Simulation summary

CCCO on Ru(10-15); rev-vdW-DF2; sum of net atomic Bader charges over the adsorbate: -0.90 e; work function change upon adsorption at one adsorbate per 1.35 nm²: 0.39 eV; harmonic ν_max of the adsorbate: 1812 1/cm
AlO on Mo(111); rev-vdW-DF2; sum of net atomic Bader charges over the adsorbate: -0.40 e; work function change upon adsorption at one adsorbate per 1.2 nm²: 0.07 eV; harmonic ν_max of the adsorbate: 560 1/cm
CH3CH2C(O)CHCCC on Ir(211); rev-vdW-DF2; sum of net atomic Bader charges over the adsorbate: -0.83 e; work function change upon adsorption at one adsorbate per 1.09 nm²: -0.80 eV; harmonic ν_max of the adsorbate: 3058 1/cm
Al(CH3)2Cl/Cu(110) (clean surface), coverage 0.93 per nm², intact; r2SCAN+rVV10; adsorbate charge state from Bader charge analysis (net charge, electron gain negative): 0.11 e; ΔΦ: -0.26 eV
TaF5 adsorbed at the bare (0001) face of α-Al2O3, coverage 0.73 per nm², intact; r2SCAN+rVV10; adsorbate charge state from Bader charge analysis (net charge, electron gain negative): -0.52 e; E_vac(after adsorption) − E_vac(before adsorption): 0.71 eV
fluorine atom bound to the bare titanium(0001) surface, coverage 0.84 per nm²; r2SCAN+rVV10 (remark: the slab's magnetism is unchecked; the slab's magnetism is probably much exaggerated; some Bader basins are ill defined); adsorbate charge state from Bader charge analysis (net charge, electron gain negative): -0.82 e
EtSH adsorbed on α-cristobalite SiO2(101) with 4.9 single silanols per nm², coverage 0.61 per nm², intact; r2SCAN+rVV10; adsorbate charge state from Bader charge analysis (net charge, electron gain negative): 0.06 e; E_vac(after adsorption) − E_vac(before adsorption): -0.02 eV
adsorbed CH2CC on the Ni-terminated (100) surface of δ-Ni2Si (axis convention b < a < c); rev-vdW-DF2; sum of net atomic Bader charges over the adsorbate: -1.17 e; work function change upon adsorption at one adsorbate per 1.05 nm²: -0.15 eV; harmonic ν_max of the adsorbate: 3098 1/cm
GaEt3 adsorbed on amorphous HfO2 with 6.7 OH per nm², coverage 0.84 per nm², intact; r2SCAN+rVV10 (remark: one small patch, and a learned potential made the glass); adsorbate charge state from Bader charge analysis (net charge, electron gain negative): -0.07 e; E_vac(after adsorption) − E_vac(before adsorption): 0.51 eV
W(CO)6/Si(100)-(2×1) with OH and H on opposite ends of each dimer and every OH on the same side of the row, coverage 0.85 per nm², intact; r2SCAN+rVV10; adsorbate charge state from Bader charge analysis (net charge, electron gain negative): -0.05 e; E_vac(after adsorption) − E_vac(before adsorption): 0.04 eV
atomic Cl adsorbed on Si-terminated tetragonal MoSi2(112) precovered with 8.1 Cl per nm², 1.24 nm² cell; rev-vdW-DF2 (remark: the surface itself rearranges; the layer has a lower arrangement that the search missed; may include a further rebuilding of the surface); sum of net atomic Bader charges over the adsorbate: -0.69 e; Δφ on adsorption: -0.08 eV; harmonic ν_max of the adsorbate: 308 1/cm
CH2C adsorbed on Ni/Si-terminated NiSi(010) (axes b < a < c); rev-vdW-DF2; sum of net atomic Bader charges over the adsorbate: -1.39 e; work function change upon adsorption at one adsorbate per 1.16 nm²: -0.23 eV; harmonic ν_max of the adsorbate: 3073 1/cm
butanal adsorbed on Si0.5Ge0.5(100)-(2×1), with one H on each dimer atom, coverage 0.82 per nm², intact; r2SCAN+rVV10 (remark: one random arrangement of the alloy; at best metastable, as a reacted form is lower in r2SCAN+rVV10); adsorbate charge state from Bader charge analysis (net charge, electron gain negative): -0.05 e; E_vac(after adsorption) − E_vac(before adsorption): -0.60 eV
AlCl2 on the mixed aluminum/iridium-terminated IrAl (110) surface; rev-vdW-DF2; sum of net atomic Bader charges over the adsorbate: 0.50 e; work function change upon adsorption at one adsorbate per 1.02 nm²: 0.48 eV; harmonic ν_max of the adsorbate: 520 1/cm
SiH2I adsorbed on Si-terminated Mo3Si(110); rev-vdW-DF2 (remark: some starts fell apart, so it may be short-lived); sum of net atomic Bader charges over the adsorbate: -0.22 e; work function change upon adsorption at one adsorbate per 1.35 nm²: 0.13 eV; harmonic ν_max of the adsorbate: 2088 1/cm
NH2/cubic TaN(100) adsorption system (bare surface, distorted), coverage 0.65 per nm², intact; r2SCAN+rVV10 (remark: the thin slab distorts; the surface is metastable, as it has a lower form); adsorbate charge state from Bader charge analysis (net charge, electron gain negative): -0.58 e; ΔΦ: -0.12 eV; absolute Hirshfeld spin moment of the adsorbate: 0.00 μ_B